First-principles data

| Crystal | Symmetry | System | Functional | Remark | Smallest-magnitude principal component of A(²⁷Al) [MHz] | ²⁷Al principal hyperfine constant Aii (middle in magnitude) [MHz] | Largest-magnitude principal value of the ²⁷Al hyperfine tensor [MHz] |
|---|---|---|---|---|---|---|---|
| AlN | - | complex of aluminum-site beryllium and the nitrogen vacancy (Be_Al–V_N), charge +1, spin 1/2, about Cs symmetry, nucleus: Al with 4 N at 1.88 to 1.91 Å, 3.0 Å from the atom with the most spin, mean of 2 alike | HSE06 | the isotropic part lacks core polarization | 9.21 | 9.30 | 11.8 |
| alpha-Al₂O₃ | R-3c, no. 167 | complex of oxygen-site nitrogen and the copper interstitial (N_O–Cuᵢ), charge +2, spin 1, about C1 symmetry, nucleus: Al with 5 O at 1.81 to 2.03 Å, 1 N at 1.95 Å and 1 Cu at 2.26 Å, 2.26 Å from the atom with the most spin | HSE06 | the isotropic part lacks core polarization | -5.06 | -7.70 | -7.83 |